First-principles data

Ti6In2N in P-3m1, neutral O interstitial, 27-atom cell by DFT (PBEsol) -> density of states within about 0.4 eV of the Fermi energy 1.043 states/eV per atom
Mo₆Ti₂CN₃ in #5 by DFT-LDA -> density of states within about 0.4 eV of the Fermi energy 0.483 states/eV per atom
Ga₂Ni₄ZrLa in #187, point defect Fe_Ni (10-fold site), doped with 6.25% iron by r2SCAN meta-GGA -> density of states within about 0.4 eV of the Fermi energy 0.662 states/eV per atom
LaFeCoB2 in I-4m2 by DFT (PBEsol) (remark: doubtful: it relaxed to a cell whose proportions differ from the given one's by over 8%) -> density of states within about 0.4 eV of the Fermi energy 0.626 states/eV per atom, polycrystalline shear modulus in the Voigt-Reuss-Hill approximation 77.82 GPa, Young's modulus E in the Hill approximation 197.5 GPa, Poisson's ratio (Hill) 0.269, polycrystalline longitudinal elastic wave velocity vl 5.923 km/s, transverse acoustic velocity vT in polycrystalline form 3.331 km/s
A15 IrNb₃, point defect Pt_Ir, doped with 25% platinum by DFT (PBEsol) -> density of states within about 0.4 eV of the Fermi energy 0.822 states/eV per atom
Al₃Ag₇Ca₂ in #10, point defect Ca_Ag⁰ (site 2 of 5), 24-atom host supercell by DFT-LDA -> density of states within about 0.4 eV of the Fermi energy 0.400 states/eV per atom
TaMo3Ge4Si4 in Pm by HSE06 hybrid DFT -> density of states within about 0.4 eV of the Fermi energy 0.161 states/eV per atom
ordered CdSe₀.₅Te₀.₅ in #129, point defect Ga_Cd (next to 1 Se and 5 Te), doped with 6.25% gallium by rev-vdW-DF2 -> density of states within about 0.4 eV of the Fermi energy 0.281 states/eV per atom
Pd2SbTe3 in P-3, neutral Te interstitial, 36-atom cell by MS-B86bl -> density of states within about 0.4 eV of the Fermi energy 0.516 states/eV per atom
Ga₃AgSr₂Ge₄ in #115 by BEEF-vdW -> density of states within about 0.4 eV of the Fermi energy 0.331 states/eV per atom
RhIr₄Y₂B₄ in #69 by DFT (PBEsol) -> density of states within about 0.4 eV of the Fermi energy 0.275 states/eV per atom
EuGe2-type barium disilicide, point defect Na_Ba, doped with 5.56% sodium by vdW-DF3-opt2 -> density of states within about 0.4 eV of the Fermi energy 0.320 states/eV per atom